compound & theory & ΔE vs. initial structure [eV] \\
\hline
monoclinic-phase HfO$_{2}$ after insertion of 1 titanium and 2 hydrogen atoms and removal of 1 Hf (structure no. 121563) & r²SCAN & -2.39 \\
Si: silicon with 3 Si removed, in charge state −1, structure 0b1771 & r²SCAN & -0.24 \\